First-principles data

Within PBE, ordered Ga0.5ScAl0.5BN3 in Cm (remark: doubtful) is found to have an electron effective mass of 2.63 mₑ.
Within r²SCAN+D3(BJ), a (11-20)-oriented surface of ilmenite cadmium metastannate in R-3 (5.5-Å-thick slab) (remark: doubtful: it includes the strain energy of another functional's geometry) is found to have a surface energy per unit area of 1.4 J m⁻².
A sheet of WMoTe4 was studied in BLYP, where its conduction band minimum below the vacuum level equals 3.6 eV.
An atomically thin sheet of SnSSe in C2/m (1-layer) was studied in PBEsol+D3(BJ) (remark: doubtful), where its electron effective mass equals 0.31 mₑ.
Within PBEsol, a (100)-oriented surface of CuCoSi2 in Pmn21 (5.1-Å-thick slab) is found to have a surface energy per unit area of 2.0 J m⁻².
A neutral indium monovacancy in ordered In0.5Ga0.5AlO3 in R3 (40-atom simulation cell) was studied in PBE, where its cell spin magnetic moment equals 3 μ_B and its largest on-site spin moment equals 0.449 μ_B.
A (001)-oriented surface of AgReO4 (silver perrhenate) in I41/a (5.7-Å-thick slab) was studied in PBEsol, where its ionisation energy equals 7.1 eV.
Within PBE, the (11-20) surface of Li2Pt in P6/mmm (10.4 Å film) (remark: doubtful: it includes the strain energy of another functional's geometry) is found to have a surface energy per unit area of 0.9 J m⁻².
TiVCN in R3m was studied in PBE, where its average DOS within approximately ±0.4 eV of the Fermi level equals 0.429 states/eV per atom.
Within r2SCAN, neutral nitrogen on the bromine site in ZnN4H8Br2 in C2/m (30-atom simulation cell) is found to have a cell spin magnetic moment of 1.999 μ_B.
MoWNb in Cmcm was studied in PBE, where its V/N equals 17 Å^3/atom.
Experimentally, bulk ZrO2 (phase not stated) has a band gap of 5.8 eV (indirect). A (100)-oriented surface of rutile-type zirconia (9.8-Å-thick slab) was studied in HSE06@PBE, where its theoretical energy band gap equals 5.9 eV.